Computed values

| Formula | Symmetry | Case | Theory | Result | expt. |
|---|---|---|---|---|---|
| stannite-type Cu₂GeHgS₄ | - | +1% biaxial strain in the (110) plane, other dimensions held | HSE06 | computed smallest valence-to-conduction band gap at the same k-point 1.144 eV; ΔE vs. the undeformed cell 2.036 meV per atom; average in-plane normal stress (+ tensile, − compressive) 1.585 GPa | unstrained Cu2GeHgS4 (high-temperature orthorhombic, Pmn21): band gap = 1.6 eV |
| RuGa2 | Fddd | at 4.5 GPa | HSE06 | computed smallest valence-to-conduction band gap at the same k-point 1.562 eV | - |
| Pb₂O₃ (lead oxide) | P2₁/c | - | GAM | computed smallest valence-to-conduction band gap at the same k-point 1.285 eV | - |
| OSb₂Sr₄ | I4mm | - | PBEsol | computed smallest valence-to-conduction band gap at the same k-point 0.999 eV | - |
| wurtzite-derived Mg₂N₃Sb | Cmc2₁ | -0.8% uniaxial strain along [001] | AM05 | computed smallest valence-to-conduction band gap at the same k-point 1.617 eV | - |
| Br₂O₂SSr₄ | C2/m | - | evGW0@r²SCAN | computed smallest valence-to-conduction band gap at the same k-point 4.088 eV | - |
| Ba2HfS2Se2 | I4/mmm | - | LDA | computed smallest valence-to-conduction band gap at the same k-point 0.535 eV | - |
| Zn4SSeTe2 | R3m | - | HSE06 | computed smallest valence-to-conduction band gap at the same k-point 1.340 eV | - |
| O₈Si₃Sn | P2/m | - | SCAN+rVV10 | computed smallest valence-to-conduction band gap at the same k-point 3.816 eV | - |
| KNaO (potassium sodium oxide) | P4/nmm | - | TPSS | computed smallest valence-to-conduction band gap at the same k-point 2.512 eV | - |
| Cu₂ZnSnS₄ (copper zinc tin sulfide) | P-42c | - | mBEEF | computed smallest valence-to-conduction band gap at the same k-point 0.498 eV | - |
| BaSnO₂ (barium tin oxide) | Pmmn | - | BEEF-vdW | computed smallest valence-to-conduction band gap at the same k-point 1.515 eV | - |
| LuRhF₆ (lutetium rhodium fluoride) | R-3 | - | TM | computed smallest valence-to-conduction band gap at the same k-point 2.386 eV | - |
| Sr3PbO4 | Amm2 | +4.5% biaxial strain in the (100) plane | HSE06 | computed smallest valence-to-conduction band gap at the same k-point 2.857 eV | - |
| CaF₂ (calcium fluoride) | Fm-3m | - | HSE06 | computed smallest valence-to-conduction band gap at the same k-point 9.673 eV | smallest direct gap = 11.7 eV (fluorite, single crystal, Γ15-Γ1 interband transition, above exciton peak, reflection spectra) |
| alpha-PbO2-type O₂Ti | - | -1.2% uniaxial strain along [010] | PBEsol+U | computed smallest valence-to-conduction band gap at the same k-point 2.818 eV | unstrained O2Ti (anatase, I41/amd): smallest direct gap = 3.5 eV |